First-principles data

crystal	symmetry	case	theory	substitutional energy [eV]
Hf2N2Zr	R3m	C_{N} (next to 3 Hf and 3 Zr), 1 in 14	r2SCAN	1.70
MoNb3	Fm-3m	Mn_{Mo}, 1 in 8	r²SCAN+rVV10	0.64